r2SCAN predicts that Cl grain-boundary diffusion in fcc Au along the Σ5 (210)[001] symmetric tilt boundary (remark: this method missed its lab check) has an E_segr vs the solute in its ground-state site in bulk Au (<0 = bound) of -0.68 eV.